Q: What does r2SCAN+rVV10 give for CeThO4 (R-3m)?
A: The ρ is 8.67 g/cm^3, the decomposition energy ΔE_d (compound minus competing phases) is 9 meV per atom and the energy of cohesion is 7.68 eV atom⁻¹.

Q: What does DFT-r2SCAN give for AcAlN2 (Pmmn, No. 59)?
A: The net magnetic moment μ is 0.0 μ_B/atom.